| crystal | symmetry | method | result | experiment |
|---|---|---|---|---|
| PbGe7 | No. 156 | DFT-PBE | theoretical energy band gap 0.00 eV | - |
| KNO2 | Cm | DFT-PBEsol | softest optical mode frequency at q = 0 (negative if unstable) 97.07 cm-1; average ε∞ 2.101; mean long-wavelength refractive index 1.450 | KNO2 (R-3m): refractive index = 1.4 (at 589 nm, along c) |